MgGeN2 [I-42d] / GGA-PBEsol / lowest ω$_{opt}$(Γ) (< 0 if imaginary): 248.4 1/cm / orientationally averaged electronic relative permittivity ε$_r$,∞: 5.163 / static refractive index n(0) averaged over directions: 2.272 / Δn (n$_e$ − n$_o$): 0.089
Pb$_4$HgSe$_2$Te$_3$ [R3m] / r²SCAN (remark: without LO-TO splitting) / highest phonon wavenumber at q = 0 (without LO–TO splitting): 135 1/cm